O-terminated TiN(111) (1 ML of O on the sites of the next N layer, with H on one third of the O atoms), surface O atom (bonded to 3 Ti, and to Al of the adsorbate; 0.1 Å above the adsorbate-free surface's top heavy atom) beside intact adsorbed AlMe2Cl, at a coverage of 1.08/nm² | r²SCAN ΔSCF on r²SCAN+rVV10 geometries (remark: its lab check passed, but had no case like this; an idealized termination) | BE(O 1s) relative to the Fermi edge with single-line experimental calibration 531.01 eV
a Ge dangling bond (backed by three Ge) near the interface of GeO2 on Ge(001), 1.5 Å into the Ge from interface 2, total charge +1, reaction: Ge-H + H on an anion → bare Ge + H2 | DFT-r2SCAN (remark: one path at one site in one model; not checked against measurements) | E_TS − E_FS 0.11 eV